First-principles data

According to ωB97X-D3(BJ), the reactant-side complex (gas-phase ligand exchange, MoBr4 + SiH(CH3)3 → MoHBr3 + SiBr(CH3)3) (triplet) has a molar entropy at 298 K and 1 bar referenced to the isolated reactants of -147.4 J/(mol K), a bond length d_Mo–Si of the additional bond between the two reacting species of 3.32 Å, a Mayer bond order (MBO) of the additional Mo–Si bond linking the reactants of 0.14, a Hirshfeld charge of the first reactant fragment of -0.11 e and an integrated spin density on the atoms of reactant 1 of 1.98.
According to ωB97X-D3(BJ) (ωB97X-V for some structures), the entrance-channel complex of the gas-phase ReCl5 + HCOOH → Re(HCOO)Cl4 + HCl protolysis (triplet) has a molar entropy at 298 K and 1 bar referenced to the isolated reactants of -158.0 J/(mol K).
At the ωB97X-D3(BJ) level, the reactant-side complex on the gas-phase abstraction pathway from RhH(CO)4 + F to Rh(CO)4 + HF (doublet) shows a molar entropy at 298 K and 1 bar referenced to the isolated reactants of -73.2 J/(mol K), a bond length d_Rh–F of the additional bond between the two reacting species of 2.01 Å, a Mayer bond order (MBO) of the additional Rh–F bond linking the reactants of 0.61, a Hirshfeld charge of the first reactant fragment of 0.43 e and an integrated spin density on the atoms of reactant 1 of 0.95.
At the ωB97X-D3(BJ) level, the reactant complex of the gas-phase protolysis Pt(CH3)CpF2 + HF → PtCpF3 + CH4 (singlet) shows a molar entropy at 298 K and 1 bar referenced to the isolated reactants of -129.2 J/(mol K), a bond length d_F–H of the additional bond between the two reacting species of 1.49 Å, a Mayer bond order (MBO) of the additional F–H bond linking the reactants of 0.16 and a Hirshfeld charge of the first reactant fragment of 0.16 e.